Computed values

Within DD-RSH-CAM, O6 Pb3 Sn1 (space group R-3, no. 148) is found to have a calculated electronic band gap of 2.08 eV.

TiAgNiAl (space group F-43m) was studied in HSE06 hybrid DFT, where its calculated electronic band gap equals 0.00 eV.

B1 Ga3 P3 Sb1 (space group Amm2, no. 38) (cell parameters taken from Al3BP3Sb) was studied in r2SCAN+D3(BJ), where its calculated electronic band gap equals 1.07 eV.

Br1 I2 Sc1 (space group C2/m, no. 12) (external pressure of 6 GPa) was studied in DSH, where its calculated electronic band gap equals 2.56 eV.